Simulation summary

| compound | space group | theory | mean density of states in a window of roughly ±0.4 eV centred on EF [states/eV per atom] | formation energy referenced to the I-4m2 phases of LaRuIrAs2 and LaRuIrP2 [meV atom⁻¹] |
|---|---|---|---|---|
| Ir2Ru2La2AsP3 | C2, No. 5 | rVV10+SOC | 0.537 | -2.043 |